* In2AlGaO6 (space group R3, No. 146): PBEsol mean electron mass 0.22 m_e
* YInN2 (space group P4/nmm, No. 129): PBE mean electron mass 0.29 m_e
* SnPbGe2Se4 (space group Pm, No. 6): rVV10 mean electron mass 0.23 m_e
* Mg2PBr (space group P-6m2, No. 187), shear strain of +1.5% between the [1-100] and [11-20] directions: PBE mean electron mass 0.31 m_e
* Cd5HgS3Se3 (space group Cm), +2% biaxial strain in the (001) plane: PBE mean electron mass 0.05 m_e
* Ga3AlP4 (space group Pmm2, No. 25), [001] axis strained uniaxially by -3%: PBE+D3(BJ) mean electron mass 0.31 m_e
* GaYO3 (space group R-3c, No. 167), with the lattice vectors of GaInO3: r²SCAN mean electron mass 0.52 m_e
* K3TaO8 (space group I-42m, No. 121): r²SCAN mean electron mass 1.48 m_e
* Ti2Si3C5 (space group R3m, No. 160), (0001)-plane biaxial strain: -2.4%: PBEsol mean electron mass 0.71 m_e
* Pb2CaMoO6 (space group Fm-3m, No. 225): r²SCAN mean electron mass 0.75 m_e
* GaTaCl8 (space group P2, No. 3): PBE+D3(BJ) (remark: doubtful) mean electron mass 4.16 m_e
* Li2BiNbO6 (space group R3), -2% biaxial strain in the (10-10) plane: PBE (remark: doubtful) mean electron mass 0.77 m_e
* Cd2ZnCl6 (space group C2/m, No. 12), (010)-plane biaxial strain: +0.8%: PBE+D3(BJ) mean electron mass 0.38 m_e
* SiGe5N8 (space group Pm), +1.5% biaxial strain in the (001) plane: LAK mean electron mass 0.29 m_e
* BaPbZr2O6 (space group Pmm2, No. 25), (100)-plane biaxial strain: +3%: r²SCAN (remark: doubtful) mean electron mass 0.74 m_e
* MgZnFe2F10 (space group C2, No. 5): r²SCAN (remark: not the ground state; doubtful) mean electron mass 5.36 m_e